Computed values

[MGGAC] Pt₃PdNi₄ (No. 25): density of states within about 0.2 eV of the Fermi energy = 0.821 states/eV per atom, DOS spin polarization near EF = -55.24 %, highest spin moment of any atom = 0.964 μ_B